Simulation summary

- monoclinic CuTa<sub>3</sub>O<sub>8</sub> (C2/c), N substitutional on O (N<sub>O</sub>): r2SCAN, against HSE06's band edges dopant acceptor level above the valence-band top 0.33 eV, defect's deepest level, from the nearer band edge 0.33 eV